| Compound | Method | Remark | Result |
|---|---|---|---|
| single In adatom at a close-packed step of W(110) | transition-state theory on RPBE with r2SCAN+rVV10's prefactor | the same calculation in r2SCAN+rVV10 missed its lab check on barriers | downhill hop rate across the step edge, per path, 25 °C 3.4e+06 s⁻¹; downhill hop rate across the step edge, per path, 100 °C 5e+07 s⁻¹; downhill hop rate across the step edge, per path, 250 °C 1.1e+09 s⁻¹; downhill hop rate across the step edge, per path, 400 °C 6.1e+09 s⁻¹ |
| a single Fe adatom at an A step (with a square microfacet) of Ir(111) | transition-state theory on RPBE with r2SCAN+rVV10's prefactor | the same calculation in r2SCAN+rVV10 missed its lab check on barriers | downhill hop rate across the step edge, per path, 25 °C 1.3e+06 s⁻¹; downhill hop rate across the step edge, per path, 100 °C 2.4e+07 s⁻¹; downhill hop rate across the step edge, per path, 250 °C 6.9e+08 s⁻¹; downhill hop rate across the step edge, per path, 400 °C 4.4e+09 s⁻¹ |
| a single Ti adatom at a B step (with a triangular microfacet) of Pt(111) | transition-state theory on PBEsol | the same calculation in r2SCAN+rVV10 missed its lab check on barriers; the adatom is metastable, as it's lower once it enters or rearranges the surface | downhill hop rate across the step edge, per path, 25 °C 1.1 s⁻¹; downhill hop rate across the step edge, per path, 100 °C 340 s⁻¹; downhill hop rate across the step edge, per path, 250 °C 250000 s⁻¹; downhill hop rate across the step edge, per path, 400 °C 9.7e+06 s⁻¹ |
| isolated Mg adatom at the A-type step (square microfacet) of Cu(111) | transition-state theory on r2SCAN+rVV10 | this method missed its lab check on barriers | downhill hop rate across the step edge, per path, 25 °C 14000 s⁻¹; downhill hop rate across the step edge, per path, 100 °C 630000 s⁻¹; downhill hop rate across the step edge, per path, 250 °C 4.8e+07 s⁻¹; downhill hop rate across the step edge, per path, 400 °C 5.4e+08 s⁻¹ |
| Hf/Ag(111) (single adatom, B step, triangular microfacet) | transition-state theory on r2SCAN+rVV10 | this method missed its lab check on barriers; a lower route may have been missed; the adatom is metastable, as it's lower once it enters or rearranges the surface | downhill hop rate across the step edge, per path, 25 °C 0.095 s⁻¹; downhill hop rate across the step edge, per path, 100 °C 41 s⁻¹; downhill hop rate across the step edge, per path, 250 °C 42000 s⁻¹; downhill hop rate across the step edge, per path, 400 °C 1.9e+06 s⁻¹ |
| isolated Fe adatom at the A-type step (square microfacet) of Co(0001) | transition-state theory on r2SCAN+rVV10 with RPBE's prefactor | this method missed its lab check on barriers | downhill hop rate across the step edge, per path, 25 °C 1.6e-07 s⁻¹; downhill hop rate across the step edge, per path, 100 °C 0.0012 s⁻¹; downhill hop rate across the step edge, per path, 250 °C 28 s⁻¹; downhill hop rate across the step edge, per path, 400 °C 7600 s⁻¹ |
| a single Al adatom at an A step (with a square microfacet), with In in every second site of its edge, of Al(111) | transition-state theory on r2SCAN+rVV10 | this method missed its lab check on barriers; the adatom is metastable, as it's lower once it enters or rearranges the surface; the added element's arrangement is assumed | downhill hop rate across the step edge, per path, 25 °C 1200 s⁻¹; downhill hop rate across the step edge, per path, 100 °C 100000 s⁻¹; downhill hop rate across the step edge, per path, 250 °C 1.6e+07 s⁻¹; downhill hop rate across the step edge, per path, 400 °C 2.6e+08 s⁻¹ |
| isolated In adatom at the A-type step (square microfacet) of Ru(0001) | transition-state theory on RPBE with PBEsol's prefactor | the same calculation in r2SCAN+rVV10 missed its lab check on barriers; only a scale, as the barrier is under 3 kT | downhill hop rate across the step edge, per path, 250 °C 9e+10 s⁻¹; downhill hop rate across the step edge, per path, 400 °C 1.5e+11 s⁻¹ |
| a single Fe adatom at a close-packed step of Rh(100) | transition-state theory on PBEsol | the same calculation in r2SCAN+rVV10 missed its lab check on barriers | downhill hop rate across the step edge, per path, 25 °C 3.1e-10 s⁻¹; downhill hop rate across the step edge, per path, 100 °C 8.4e-06 s⁻¹; downhill hop rate across the step edge, per path, 250 °C 0.97 s⁻¹; downhill hop rate across the step edge, per path, 400 °C 620 s⁻¹ |
| a single Cu adatom at a B step (with a triangular microfacet) of Zn(0001) | transition-state theory on r2SCAN+rVV10 | this method missed its lab check on barriers; only a scale, as the barrier is under 3 kT | downhill hop rate across the step edge, per path, 25 °C 3.7e+11 s⁻¹; downhill hop rate across the step edge, per path, 100 °C 5.2e+11 s⁻¹; downhill hop rate across the step edge, per path, 250 °C 7.7e+11 s⁻¹; downhill hop rate across the step edge, per path, 400 °C 9.5e+11 s⁻¹ |
| single Cu adatom at a close-packed step of Pd(100) | transition-state theory on PBEsol | the same calculation in r2SCAN+rVV10 missed its lab check on barriers | downhill hop rate across the step edge, per path, 25 °C 0.00030 s⁻¹; downhill hop rate across the step edge, per path, 100 °C 0.52 s⁻¹; downhill hop rate across the step edge, per path, 250 °C 2600 s⁻¹; downhill hop rate across the step edge, per path, 400 °C 290000 s⁻¹ |